Computed values

At the DFT (PBE) level, a (001) film of NbC (about 9 Å thick, with In for the outermost Nb) shows a work function of 3.3 eV. According to optB88-vdW, the (001) surface of AuGa (space group Pnma) (6.5 Å thick film) has a work function of 4.2 eV. At the DFT (PBEsol) level, a (10-10) surface slab of CrFe₂ (t_film ≈ 10 Å, surface ∥ parent {211}_cubic, outermost Fe → Ni) shows a work function of 5.1 eV. According to DFT (PBEsol), the (110) surface of NbTaC₂ (space group P4/mmm) (11.1 Å thick film) has a work function of 3.7 eV.